DFT results

ZrTeI2 (space group C2/m, No. 12) / HSE06 / calculated minimum direct band gap 1.41 eV / theoretical density 4.68 g cm⁻³ / E_hull (compound itself excluded from the hull) 22 meV/atom
K2Ga3 (space group I4/mmm, No. 139) / PBE / calculated minimum direct band gap 0.25 eV
Sr9FeO10 (space group C2/m, No. 12) / r²SCAN+U / calculated minimum direct band gap 2.59 eV
Ba4CrO5 (space group Cmcm, No. 63) / r²SCAN+U+rVV10 / calculated minimum direct band gap 1.57 eV